First-principles data

Formula  Symmetry  Method  Energy above hull (E_hull) [meV atom⁻¹]  Cohesive energy [eV atom⁻¹]  Theoretical density [g/cm^3]
Cs2RbFeC6N6  P2_1/c  DFT-r2SCAN  94  5.27  2.58